Simulation summary

r2SCAN+rVV10 gives the band of the umbrella of CH3 bonded to C (3 modes per cell) at the reacting site after the step Ru(dmbd)(CO)3 → Ru(dmbd)(CO)2* + CO* (dmbd = 2,3-dimethylbutadiene) on bare Al(111) (1.1 nm² cell) (remark: such values missed their lab check in r2SCAN+rVV10; the product may have lower forms) a lowest harmonic frequency in the band of 1354 1/cm and a harmonic wavenumber of the highest mode in the band of 1398 1/cm.

r2SCAN gives an added oxygen atom in amorphous Cu₅₀Zr₅₀ (saddle point that sets the percolation threshold energy in one cell, nearby Zr at 1.98, 2.03 and 2.05 Å, not ZPE-corrected) (remark: not checked against measurements; for H in metallic glasses such barriers are mostly above the measured ones; a learned potential made the glass) an activation energy Qp for permeation from gaseous triplet O₂ on a per-atom basis of -3.85 eV.

PBE0-D3(BJ)//ωB97X-D3(BJ) predicts that the gas-phase protolysis Sc(MeCp)3 + N2H4 → Sc(NH2NH)(MeCp)2 + MeCpH (MeCpH: 1-methylcyclopentadiene) (remark: the same calculation in ωB97M-V missed its lab check on activation energies) has an activation enthalpy at 298 K relative to the separated reactants on the singlet surface of 7.9 kJ/mol.

r2SCAN predicts that B on Si's site next to interstitial K in alpha-quartz SiO2 in P3221 (charge 0, atom: B with 4 O at 1.43 to 1.53 Å, part of the defect) has a ground-state Bader charge of B of 2.42 e.

r2SCAN+rVV10 predicts that a shorted capacitor of polar (Pca21) ZrO2 (001) between Ir(110) electrodes (8 cation planes thick, fcc Ir strained to fit the film, abrupt single-domain model, polarization counted from cubic fluorite, polarized from bottom to top, with one O moved from the film's outermost layer into the electrode at the bottom interface, one per 80 Å², neutral cell) (remark: this method missed its lab check) has an energy change on moving that oxygen atom into the electrode of 4.47 eV.

r2SCAN+rVV10 gives a C atom (in C4CrO4; bonded to O and Cr; one of 3 alike) of reacted Cr(CO)6 (split into C4CrO4 (on Ir), CO2 (with O from the slab, with no bond to the surface) and CO (on Ir)) on Ir(111) with one fcc-bound O atom per four top-layer Ir atoms (2×2 periodicity) (θ = 0.98 nm⁻²) (remark: other products may be lower) a bond length d(C-O) of 1.15 Å, a bond length d(C-Cr) of 1.84 Å and a vertical offset Δz from the highest non-H atom of the pre-adsorption surface of 2.0 Å.

rev-vdW-DF2 gives the reaction Mo(CH2CHCH2)Cp(CO)2* → Mo(cyclo[CCHCHCHCH])(CH2CHCH2)(CO)2* + H* on Mo(321) precovered with 10.8 H per nm² (supercell area of 1.67 nm²) (remark: this method missed its lab check on clean surfaces' barriers; the barrier may be too high, as the path starts above the reactants' lowest state; the barrier may be too low, as DFT didn't follow the whole path; the clean surface was searched harder than the layer) a TS energy shift, covered minus clean surface, gas-referenced of 2.64 eV.

r2SCAN on HSE06 geometries predicts that the P–P complex (P_Si–P_Si) in sinoite (Si₂N₂O) (charge +1, spin 1/2, about C1 symmetry, nucleus: P with 3 N at 1.66 to 1.67 Å, part of the defect and with the most spin) (remark: this charge is never the stable one) has a spin density integrated over the atom's Voronoi cell of 0.470 electrons.

HSE06 predicts that polar orthorhombic (Pca21) ZrO₂ with N on 1.56% of the anion sites and Cl on 1.56% of the anion sites (Zr₃₂O₆₂NCl supercell, zero stress) (remark: not checked against measurements) has a calculated band gap (counting any defect levels) of 5.19 eV.

r2SCAN on HSE06 geometries predicts that the N–Y complex (N_O–Y_Zr) in monoclinic ZrO₂ in P2₁/c (charge +1, spin 1/2, on the O site with 3 Zr at a mean 2.09 Å, about C1 symmetry, nucleus: O with 3 Zr at 2.08 to 2.17 Å, 2.63 Å from the atom with the most spin) (remark: in a test radical the isotropic part was over 25% off the all-electron value) has an a_iso(¹⁷O) of -7.17 MHz and an anisotropic ¹⁷O hyperfine coupling constant b (A∥ = a + 2b) of -5.38 MHz.

HISS predicts that an interstitial H atom near the interface of HfO₂ with GaAs(110) (1.9 Å into the GaAs from interface 2, the lower (110) face of GaAs against HfO2, bonded to 1 As + 1 Ga at charge +1, bonded to 1 Ga at charge -1) (remark: one site in one model; a metastable level in HSE06; includes a wider rearrangement of the stack; not converged with the cell's size; the same calculation in HSE06 missed its lab check) has a thermodynamic charge-state transition energy (0/-1) from the valence band top of GaAs of 0.20 eV.

PBEsol on r2SCAN geometries predicts that Os diffusing by the vacancy mechanism in Al3 Ni2 in P3̄m1 (Ni-site substitutional–vacancy pair, vacancy also on the Ni site) (remark: not checked against measurements) has a vacancy–solute binding energy, positive for attraction of 0.11 eV.

RPBE on rescaled rev-vdW-DF2 geometries predicts that outward N diffusion at ZrSi₂(021) (Si-terminated) (c < a < b axes, N loading 4.9 atoms/nm² (3 per cell), one atom—the most weakly bound—moving from its preferred site 2.58–5.16 Å deep to its preferred site ≤ 2.58 Å deep, rest of the layer on the surface) (remark: not checked against measurements; a lower route may have been missed) has an overall energy barrier without zero-point correction of 0.53 eV.

rev-vdW-DF2 predicts that the band of the bend of OH bonded to three Al (the 2nd highest in wavenumber of 4 such; one mode per cell) at the reacting site after the step O-H* + HfCl4 → O-HfCl3* + HCl on hydroxylated (11̄02) face of α-Al₂O₃ with 4.1 singly coordinated and 4.1 multiply coordinated OH groups per nm² (1.2 nm² surface cell) (remark: not checked against measurements; the product may have lower forms) has an infrared intensity I⊥ (per cell, field perpendicular to the surface plane) of 6.3 km/mol.

LAK on r2SCAN geometries predicts that cubic SrTiO₃ (Pm-3m) with Cl at 4.17% of the O positions and a dopant density of 2.1 × 10²¹ /cm³ (without spin-orbit coupling, periodic arrangement of neutral dopant atoms, undoped bulk r2SCAN cell dimensions) (remark: not checked against measurements; forms that distort the whole host were lower) has an energy of the lowest split conduction-band-edge level in the doped crystal relative to the undoped edge of 0.012 eV, a spectral weight of the lowest sublevel of the split CBM of 56 %, a doping-induced shift of the second-lowest level of the split conduction band edge of 0.153 eV, a spectral weight of the second-lowest sublevel of the split CBM of 33 %, a shift ΔE of the third-lowest CBM-derived level upon doping of 0.230 eV and a spectral weight of the third-lowest level into which the conduction band edge splits of 7 %.

r2SCAN molecular dynamics predicts that the recoil ejection of F from the surface of aminated monoclinic HfO2(001), with 3.8 bridging NH2 and 3.8 bridging OH per nm², then modified (added HF: 0.9 per nm²) (1.06 nm² slab at 0 K, F launched at 10.18 eV along the outward normal from 1.60 Å below the top atom, 2 bonds to substrate Hf, single run) (remark: the fragment may still share charge with the slab where its flight was stopped) has a max. F restoring force of 2.60 eV/Å, an outward z-displacement of F at max. force of 0.72 Å, a polar ejection angle θ as the F clears the surface of 16 degrees, an E∥ of F as it clears the surface of 0.28 eV, a kinetic energy Ek of the slab as the fluorine atom comes free of the surface of 0.98 eV and a maximum displacement magnitude among slab atoms when the F recoil has just cleared the surface of 2.09 Å.